Computed values

| formula | space group | theory | result |
|---|---|---|---|
| Pt3Fe4 | I4/mmm | PBEsol | E<sub>form</sub> -0.07 eV atom⁻¹ |
| HfZr3Co4Pt4In4 | P-43m | LDA | theoretical bandgap energy 0.00 eV |